Simulation summary

amorphous In-Ga oxide (In:Ga = 3:1), Ga atom (bonded to 4 O; 3.71 Å from the defect) at an O vacancy (charge 0; the missing O was bonded to 3 In and 1 Ga; nearest metals Ga at 1.6 Å, In at 2.0 Å, In at 2.3 Å, In at 2.7 Å and Ga at 3.4 Å) / r²SCAN (remark: such values missed their lab check; a learned potential made the glass; it may ionize in a larger cell) / ⁷¹Ga quadrupolar coupling constant C_Q: -17.1 MHz / quadrupolar asymmetry parameter ηQ: 0.89
F-substituted (3.0 N per nm², 3 F per N removed) GaN(101̄0) with one F atop each top Ga and one H atop each top N, reaction N(surface) + 3 HF(g) → 3 F(surface) + NH3(g), 0.99 nm² cell / r²SCAN+rVV10 (remark: not checked against measurements; a rebuilt layer, which a real surface needn't reach) / mean differential reaction energy over the range from zero to this coverage: -1.77 eV / average reaction energy from 2.0 per nm² to this coverage: -2.13 eV